rearranged form of amorphous Si3N4 with F and NH, one impact of a neutral 50 eV Ar atom, incident along the normal, on a line that passes 0.33 Å from H 1.0 Å below the top and 0.78 Å from N 1.8 Å below the top, slab at 0 K, at the moment of the greatest force on the projectile by PBEsol on r2SCAN geometries (remark: not checked against measurements; one trajectory, not a mean; a learned potential made the glass) → system potential energy measured from that of the unperturbed target and the free projectile 10.63 eV